an O vacancy with added H near the interface of amorphous Al2O3 on amorphous In3GaZn2O8, 1.3 Å into the amorphous Al2O3 from interface 1
functional: HISS
remark: one site in one model; one charge is only metastable; the passivant doesn't stay bonded at the defect; includes a wider rearrangement of the stack; its depth differs with its charge; the same calculation in HSE06 missed its lab check
(+3/+1) charge transition level above the VBM of amorphous In3GaZn2O8: 3.53 eV